Simulation summary

1. Pd<sub>12</sub>Fe<sub>2</sub>ZnMg (I4/mmm): r²SCAN magnetic moment per atom 0.60 μB/atom
2. Mg2VI6 (C2/m), sheet, 1 layer: r2SCAN+SOC magnetic moment per atom 0.33 μB/atom